[DFT-PBEsol] grain boundary diffusion of Cu along the Σ3(111)[1-10] symmetric tilt boundary of fcc Al (remark: the same calculation in r2SCAN missed its lab check): migration barrier of the pair of substitutional Cu and a vacancy on Al sites (along [1-10]) = 0.52 eV, migration barrier of the pair of substitutional Cu and a vacancy on Al sites (along [11-2]) = 0.52 eV, migration barrier of the Cu interstitial or interstitialcy (along [1-10]) = 0.47 eV, migration barrier of the Cu interstitial or interstitialcy (along [11-2]) = 0.47 eV